Simulation summary

Crystal & Space group & System & experiment & Method & Result \\
\hline
Ni(NO3)2 & P21/c & (110) surface & - & r2SCAN+U+rVV10 & surface energy γ 0.48 J m-2 \\
indium titanium sulfide (InTiS$_{2}$) & R$\bar{3}$m & - & - & r²SCAN & G 22 GPa; Young's modulus E 58 GPa \\
Al$_{3}$BC$_{3}$ & P6$_{3}$/mmc & - & - & HSE06+D3 & cell volume per atom 11.1 Å3/atom \\
CuAsTe & Pnma & (100) surface & - & r2SCAN+rVV10 & surface energy γ 0.50 J m-2 \\
Y$_{2}$O$_{2}$(O$_{2}$) & C2/m & - & - & r2SCAN+rVV10 & G 42 GPa; Young's modulus E 114 GPa \\
Hf$_{2}$Zr$_{2}$C$_{3}$Bi$_{2}$ & P$\bar{3}$m1 & - & - & PBEsol & formation energy from the elements -0.81 eV per atom \\
α-sodium aluminate & R$\bar{3}$m & - & - & r²SCAN & compression modulus 155 GPa \\
BiRhS & P21/c & - & BiRhS (pyrite-type derivative, P213): density 9.88 g/cm³ (298 K, X-ray density) & r²SCAN & ρ$_{calc}$ 9.05 g/cc; cohesive energy of the solid 3.90 eV per atom \\
Sc3Bi2I2 & R-3m & - & - & r2SCAN+D4 & formation energy from the elements -1.07 eV per atom \\
Li$_{2}$BeMo$_{2}$Si$_{3}$N$_{8}$ & P6$_{3}$/mmc & - & - & HSE06 & calculated electronic band gap 2.17 eV \\
MgCu2Si2 & I4/mmm & - & - & r²SCAN & net magnetic moment μ 0.00 μB/atom \\
WTa$_{2}$CsTeSe$_{3}$S$_{2}$ & Cm & - & - & the RPA on formation and cohesion (on r2SCAN's orbitals) & RPA energy of formation ΔE$_{f}$ -1.00 eV per atom \\